Computed values

crystal	space group	case	method	remark	result
ruthenium dioxide (RuO$_2$)	P4$_2$/mnm	(110) cleavage, tetragonal rutile crystal structure	r2SCAN meta-GGA	this method missed its lab check; leaves out plastic flow and lattice trapping	mode I critical stress intensity factor from the Griffith criterion, minimized over crack-front directions 0.80 MPa m^0.5; maximum Griffith mode-I fracture toughness over crack-front directions 1.08 MPa m^0.5
Os	P63/mmc	cleavage on the (0001) plane	r2SCAN meta-GGA	this method missed its lab check; leaves out plastic flow and lattice trapping	mode I Griffith fracture toughness 2.23 MPa m^0.5
titanium disilicide (TiSi$_2$)	P6$_2$22	(01-12) cleavage, C40-structured	r2SCAN meta-GGA	this method missed its lab check; r2SCAN probably overstates the clean faces' magnetism; leaves out plastic flow and lattice trapping	mode I critical stress intensity factor from the Griffith criterion, minimized over crack-front directions 1.09 MPa m^0.5; maximum Griffith mode-I fracture toughness over crack-front directions 1.13 MPa m^0.5
Y	P63/mmc	cleavage on the (01-12) plane	r2SCAN meta-GGA	this method missed its lab check; a lower, probably false magnetic state was set aside; leaves out plastic flow and lattice trapping	mode I critical stress intensity factor from the Griffith criterion, minimized over crack-front directions 0.372 MPa m^0.5; maximum Griffith mode-I fracture toughness over crack-front directions 0.381 MPa m^0.5
Bi2O2Se	I4/mmm	cleavage on the (101) plane, anti-ThCr2Si2-type structure	r2SCAN meta-GGA	this method missed its lab check; leaves out plastic flow and lattice trapping	mode I critical stress intensity factor from the Griffith criterion, minimized over crack-front directions 0.256 MPa m^0.5; maximum Griffith mode-I fracture toughness over crack-front directions 0.323 MPa m^0.5
tantalum nitride (TaN)	P-6m2	(10-11) cleavage, isostructural with WC	r2SCAN meta-GGA	this method missed its lab check; r2SCAN probably overstates the clean faces' magnetism; leaves out plastic flow and lattice trapping	mode I critical stress intensity factor from the Griffith criterion, minimized over crack-front directions 2.03 MPa m^0.5; maximum Griffith mode-I fracture toughness over crack-front directions 2.11 MPa m^0.5